First-principles data

- AlGa5N5Sb (space group No. 156): DFT (PBEsol) E_f -0.55 eV per atom